DFT results

Li substituting for Mg in SrMg2Rh (Cmcm) (1 in 16) was studied in r²SCAN+SOC, where its DOS near EF (about ±0.4 eV) equals 0.478 states/eV per atom.
Within SCAN+rVV10, the (100) facet of SrMgSn (Pnma, #62) (12.1 Å thin film) (remark: doubtful) is found to have a work function Φ of 4.22 eV.
Within r2SCAN, the (11-20) surface of Y2CF2 (P-3m1) (10.9 Å film) is found to have a theoretical minimum direct band gap of 1.500 eV.
Within HSE06, the (11-20) surface of Pt2Sn3 (R-3c) (10.2 Å film) is found to have a work function Φ of 4.20 eV.